Calculated properties

Crystal & Symmetry & System & Theory & Remark & Energy of formation [eV] \\
\hline
wurtzite aluminum monophosphide & P63mc & neutral hydrogen interstitial (H_i), 36-atom cell, Al-rich growth conditions & rev-vdW-DF2 & doubtful: it includes the strain energy of another functional's geometry & 2.12 \\